Simulation summary

## beta-magnesium pyrovanadate, Mg antisite on the vanadium site, on the 2i (0.36, 0.29, 0.86) site
HSE results
ZPL energy for hole capture by the -1 charge state: 2.40 eV
relaxation energy for hole capture in charge state -1: 1.88 eV
⟨ħω⟩ (h⁺ capture, initial q = -1): 61 meV
lower limit of the Huang-Rhys parameter for hole capture at q = -1: 30.7
crossing-point barrier for nonradiative multiphonon hole capture by the center in charge state -1: 0.04 eV

## yavapaiite-type BaGeO8P2, substitutional Cl on the O site, on the 4i (0.32, 0, 0.88) site
r2SCAN with HSE06 band edges results
ZPL energy for hole capture by the -1 charge state: 4.07 eV
relaxation energy for hole capture in charge state -1: 1.67 eV
⟨ħω⟩ (h⁺ capture, initial q = -1): 64 meV
lower limit of the Huang-Rhys parameter for hole capture at q = -1: 26.3
crossing-point barrier for nonradiative multiphonon hole capture by the center in charge state -1: 0.86 eV
luminescence band maximum for radiative capture of a hole by the defect with charge -1: 2.40 eV

## L-FMg2N, N antisite on the F site
r2SCAN with HSE06 band edges results
ZPL energy for hole capture by the -2 charge state: 2.12 eV
relaxation energy for hole capture in charge state -2: 0.86 eV
⟨ħω⟩ (h⁺ capture, initial q = -2): 45 meV
lower limit of the Huang-Rhys parameter for hole capture at q = -2: 19.3
crossing-point barrier for nonradiative multiphonon hole capture by the center in charge state -2: 0.46 eV
luminescence band maximum for radiative capture of a hole by the defect with charge -2: 1.26 eV

## Ca2O8Ti3 (C2/m, #12), substitutional Nb on the Ti site, 4h position, fractional coordinates 0, 0.27, 0.5
r2SCAN with HSE06 band edges results
remark: further charges may be stable
ZPL energy for hole capture by the 0 charge state: 3.62 eV
relaxation energy for hole capture in charge state 0: 0.97 eV
⟨ħω⟩ (h⁺ capture, initial q = 0): 68 meV
lower limit of the Huang-Rhys parameter for hole capture at q = 0: 14.4
crossing-point barrier for nonradiative multiphonon hole capture by the center in charge state 0: 1.79 eV
luminescence band maximum for radiative capture of a hole by the defect with charge 0: 2.64 eV

## breyite (CaSiO3) (P-1), interstitial Ca
r2SCAN with HSE06 band edges results
remark: further charges may be stable
ZPL energy for hole capture by the +1 charge state: 4.85 eV
relaxation energy for hole capture in charge state +1: 1.15 eV
⟨ħω⟩ (h⁺ capture, initial q = +1): 55 meV
crossing-point barrier for nonradiative multiphonon hole capture by the center in charge state +1: 2.97 eV
luminescence band maximum for radiative capture of a hole by the defect with charge +1: 3.70 eV
emission bandwidth at 300 K for hole capture by a center of charge +1: 0.67 eV

## rock salt calcium sulphide (Fm-3m, #225), substitutional N on the S site
r2SCAN with HSE06 band edges results
remark: further charges may be stable
zero-phonon energy for electron capture at a centre of charge 0: 2.01 eV
lattice relaxation energy for electron capture by the 0 charge state: 0.76 eV
⟨ħω⟩ (e⁻ capture, initial q = 0): 29 meV
lower bound on the HR factor for electron capture at charge 0: 26.1
classical electron capture barrier ΔEb (initial charge 0): 0.51 eV
luminescence band maximum for radiative capture of an electron by the defect with charge 0: 1.24 eV

## La3ZnGaSe7 (P63), F on Se's site, site 6c at 0.09 0.57 0.73
r2SCAN+rVV10 with HSE06 band edges results
zero-phonon energy for electron capture at a centre of charge 0: 1.33 eV
lattice relaxation energy for electron capture by the 0 charge state: 0.68 eV
⟨ħω⟩ (e⁻ capture, initial q = 0): 18 meV
lower bound on the HR factor for electron capture at charge 0: 37.7
classical electron capture barrier ΔEb (initial charge 0): 0.16 eV
luminescence band maximum for radiative capture of an electron by the defect with charge 0: 0.65 eV

## CdSe5Zn4 (R3m, #160), Se antisite on the Zn site, 3a position with (x, y, z) = (0, 0, 0.8)
r2SCAN with HSE06 band edges results
remark: further charges may be stable
ZPL energy for hole capture by the -2 charge state: 1.57 eV
relaxation energy for hole capture in charge state -2: 0.75 eV
luminescence band maximum for radiative capture of a hole by the defect with charge -2: 0.82 eV
emission bandwidth at 300 K for hole capture by a center of charge -2: 0.47 eV